IBr3 (P-1) by rev-vdW-DF2 => m_h* (harmonic average over directions) 1.843 m₀
ordered Mg0.6Hg0.4Se (I-4m2, tetragonal), +1.5% biaxial strain in the (001) plane by r²SCAN => m_h* (harmonic average over directions) 0.405 m₀, energy difference ΔE with respect to the unstrained lattice 1.541 meV atom⁻¹, direction-averaged in-plane stress σ_ip (positive for tension) 0.598 GPa